Sb-doped wurtzite AlN with Sb on 16.7% of cation sites, fully relaxed Al40Sb8N48 supercell, one special quasi-random structure | LDA (remark: the same calculation in r2SCAN+rVV10 missed its lab check; the gap is narrow, which makes responses unsure) | ion-clamped dielectric constant perpendicular to c 6.80 | high-frequency relative permittivity ε∞ along c 8.07
RuF3(ads) on RuAl(100) with Al termination and a precoverage of 9.3 Al/nm², slab area 1.07 × 10⁻¹⁴ cm² per cell | RPBE//rev-vdW-DF2 (remark: the same calculation in rev-vdW-DF2 missed its lab check on clean surfaces; a bond is so stretched that an adsorbate may be little more than its pieces; an adsorbed state may be short-lived) | binding energy to the surface (negative if bound) -6.23 eV
amorphous indium gallium oxide with an atomic In:Ga ratio of 1:1, O atom (bonded to 2 In and 1 Ga at 1.93 to 2.13 Å), defect-free, melt-quenched sample 3 | LAK on r²SCAN geometries (remark: such values missed their lab check; a learned potential made the glass) | electric quadrupole coupling constant C_Q of the O-17 nucleus 5.13 MHz
HfHCl(ads) → HfH(ads) + Cl(ads) on HfN(100) with mixed Hf/N termination | optB88-vdW//rev-vdW-DF2 (remark: this method puts whole depositions too far uphill; the program warned about an electronic state) | ΔE_rxn (species adsorbed separately) 0.87 eV
reaction Ru(chd)(CO)3(g) + SiH3CH3(g) → RuSi(s) + chd(g) + 1/6 C6H6(g) + 3 CO(g) + 5/2 H2(g), chd: 1,3-cyclohexadiene | ωB97M-V with measured sublimation enthalpies and rev-vdW-DF2's formation energy of the solid (remark: this method missed its lab check) | ΔH_298K for the reaction 0.71 eV
a shorted capacitor of wurtzite AlN (0001) between Pt(111) electrodes, 8 cation planes thick, fcc Pt strained to fit the film, abrupt single-domain model | PBEsol on r²SCAN+rVV10 geometries (remark: the same calculation in HSE06 missed its lab check; an electrode reconstructed) | EC − EF at the interface that the polarisation points away from 2.98 eV | φBn at the interface where P points from the film into the electrode 2.95 eV | depth of the valence-band maximum below the electrode Fermi level (P away from the interface) 1.24 eV | EF − EV at the interface that the polarisation points towards 1.27 eV
gaseous GaH2(OtBu)⁻, doublet, anion of: (tert-butoxo)dihydridogallium | ωB97X-D3(BJ) | stockholder (Hirshfeld) charge on Ga -0.07 e | charge from Hirshfeld population analysis on each terminal H bound to the central Ga -0.21 e | Hirshfeld charge of the tert-butoxy group -0.51 e | Hirshfeld spin on Ga 0.77 | lowest Hirshfeld atomic spin population of any monatomic H ligand on the central Ga 0.06 | maximum Hirshfeld spin population on a single terminal H atom bonded to the central Ga 0.07
interstitial H in amorphous In-Ga-Zn oxide (In:Ga:Zn = 2:1:2), 161-atom sample no. 7 | r²SCAN + transition-state theory (remark: a learned potential made the glass; the activation energy is too high, to judge by measurements) | activation energy of diffusion for the defect in the +1 charge state, 100–400 °C 1.22 eV | log10 of the diffusion pre-exponential factor D0 in cm²/s, charge state +1, 100 to 400 °C -1.3